Relaxed structures from a DFT study of gaseous Zr(vinyl)(NMe2)3; name: tris(dimethylamido)(vinyl)zirconium

They can include metastable forms and fragments. An ion may have rearranged or come apart. Learned potentials proposed many of the starting structures.

The neutral form of Zr(vinyl)(NMe2)3 (8 C, 21 H, 3 N and 1 Zr atoms, singlet), relaxed in ωB97X-D3(BJ):
33
pbc="F F F"
Zr -0.005 0.015 0.191
C -2.392 -1.092 1.916
C -1.228 -0.427 2.04
H -3.054 -1.325 2.765
H -2.756 -1.45 0.941
H -0.974 -0.125 3.07
C 2.392 0.434 1.721
N 1.932 -0.4 0.625
C 2.917 -1.347 0.157
H 2.678 -0.162 2.609
H 3.258 1.063 1.437
H 1.587 1.123 2.048
H 2.502 -1.952 -0.665
H 3.824 -0.84 -0.226
H 3.238 -2.038 0.961
C -0.565 -2.573 -0.933
N -0.727 -1.175 -1.288
C -1.407 -0.966 -2.544
H -0.05 -2.669 0.044
H -1.537 -3.093 -0.826
H 0.04 -3.128 -1.676
H -2.426 -1.403 -2.539
H -1.502 0.112 -2.751
H -0.858 -1.422 -3.391
C -1.647 2.279 -0.53
N -0.257 1.983 -0.233
C 0.604 3.142 -0.265
H -1.779 2.688 -1.551
H -2.261 1.359 -0.467
H -2.084 3 0.187
H 1.64 2.855 -0.028
H 0.287 3.912 0.467
H 0.61 3.621 -1.264

The cation of Zr(vinyl)(NMe2)3 (8 C, 21 H, 3 N and 1 Zr atoms, charge +1, doublet), relaxed in ωB97X-D3(BJ):
33
pbc="F F F"
Zr -0.264 0.023 0.498
C -1.232 -0.406 2.782
C 0.084 -0.199 2.637
H -1.934 -0.465 1.904
H -1.796 -0.546 3.713
H 0.726 -0.149 3.521
C 2.575 -1.457 0.269
N 1.879 -0.273 -0.169
C 2.642 0.616 -1.005
H 2.988 -2.001 -0.6
H 3.426 -1.167 0.911
H 1.905 -2.118 0.836
H 2.072 1.528 -1.224
H 3.6 0.873 -0.517
H 2.893 0.104 -1.953
C -1.19 -1.245 -1.899
N -1.078 -1.521 -0.472
C -1.56 -2.836 -0.085
H -0.761 -0.251 -2.137
H -0.631 -1.986 -2.498
H -2.239 -1.24 -2.241
H -0.995 -3.633 -0.6
H -1.446 -2.981 0.999
H -2.627 -2.96 -0.341
C -0.076 2.837 0.719
N -0.688 1.856 -0.172
C -1.48 2.453 -1.234
H -0.83 3.463 1.228
H 0.511 2.333 1.514
H 0.619 3.502 0.174
H -1.951 1.674 -1.851
H -0.857 3.087 -1.889
H -2.284 3.085 -0.818

The anion of Zr(vinyl)(NMe2)3 (8 C, 21 H, 3 N and 1 Zr atoms, charge -1, doublet), relaxed in ωB97X-D3(BJ):
33
pbc="F F F"
Zr -0.038 -0.38 0.243
C -0.58 -3.227 2.068
C 0.02 -2.147 1.453
H -0.035 -3.962 2.68
H -1.661 -3.406 1.97
H 1.128 -2.101 1.647
C -2.84 1.049 0.161
N -1.919 0.182 -0.527
C -2.427 -0.268 -1.797
H -3.079 1.968 -0.425
H -3.814 0.555 0.382
H -2.412 1.377 1.124
H -3.375 -0.846 -1.702
H -2.642 0.576 -2.494
H -1.691 -0.924 -2.294
C 1.286 0.35 -2.416
N 1.265 -0.673 -1.4
C 2.275 -1.672 -1.632
H 0.501 1.105 -2.225
H 2.258 0.893 -2.469
H 1.096 -0.056 -3.437
H 2.234 -2.443 -0.846
H 2.144 -2.19 -2.611
H 3.307 -1.247 -1.641
C 1.352 1.231 2.693
N 0.669 1.226 1.427
C 0.605 2.546 0.851
H 1.382 0.213 3.113
H 2.402 1.6 2.615
H 0.848 1.884 3.444
H 0.057 3.27 1.499
H 0.073 2.525 -0.118
H 1.611 2.991 0.664

The neutral form of Zr(vinyl)(NMe2)2 (6 C, 15 H, 2 N and 1 Zr atoms, doublet), relaxed in ωB97X-D3(BJ):
24
pbc="F F F"
Zr -0.563 0.05 0.06
C -2.685 -0.472 1.453
C -2.429 0.76 0.974
H -3.607 -0.815 1.943
H -1.931 -1.294 1.396
H -3.21 1.524 1.061
C -0.976 1.595 -2.305
N 0.099 0.821 -1.705
C 1.297 0.819 -2.511
H -0.708 2.662 -2.427
H -1.881 1.57 -1.665
H -1.27 1.2 -3.297
H 2.096 0.242 -2.021
H 1.682 1.846 -2.672
H 1.121 0.373 -3.509
C 0.844 -0.97 2.723
N 0.8 -0.823 1.284
C 1.951 -1.395 0.613
H -0.049 -0.518 3.182
H 1.732 -0.471 3.157
H 0.882 -2.036 3.025
H 2.897 -0.895 0.9
H 1.846 -1.298 -0.484
H 2.06 -2.476 0.827

The cation of Zr(vinyl)(NMe2)2 (6 C, 15 H, 2 N and 1 Zr atoms, charge +1, singlet), relaxed in ωB97X-D3(BJ):
24
pbc="F F F"
Zr -0.464 -0.343 -0.207
C -2.382 0.012 1.312
C -2.52 -0.811 0.269
H -3.112 0.293 2.08
H -1.408 0.552 1.532
H -3.469 -1.321 0.076
C -1.237 1.897 -1.915
N -0.079 1.28 -1.267
C 1.169 1.999 -1.494
H -1.405 2.921 -1.539
H -2.153 1.312 -1.715
H -1.1 1.941 -3.008
H 2.006 1.498 -0.983
H 1.102 3.031 -1.11
H 1.404 2.043 -2.57
C 2.396 -1.046 0.795
N 0.968 -1.336 0.725
C 0.571 -2.517 1.493
H 2.641 -0.149 0.205
H 2.986 -1.888 0.395
H 2.709 -0.866 1.837
H 1.088 -3.418 1.123
H -0.516 -2.692 1.403
H 0.805 -2.391 2.563

The anion of Zr(vinyl)(NMe2)2 (6 C, 15 H, 2 N and 1 Zr atoms, charge -1, singlet), relaxed in ωB97X-D3(BJ):
24
pbc="F F F"
Zr -0.656 0.004 0.06
C -2.704 -0.413 1.568
C -2.473 0.79 0.978
H -3.603 -0.719 2.124
H -1.946 -1.229 1.557
H -3.288 1.527 0.992
C -1 1.464 -2.465
N 0.058 0.863 -1.689
C 1.352 1.036 -2.285
H -0.879 2.566 -2.573
H -1.981 1.3 -1.978
H -1.078 1.035 -3.488
H 2.135 0.592 -1.648
H 1.614 2.11 -2.422
H 1.427 0.557 -3.288
C 0.97 -0.936 2.671
N 0.792 -0.879 1.247
C 1.833 -1.559 0.516
H 0.157 -0.389 3.178
H 1.929 -0.474 2.996
H 0.968 -1.982 3.056
H 2.835 -1.095 0.67
H 1.619 -1.539 -0.569
H 1.92 -2.632 0.794
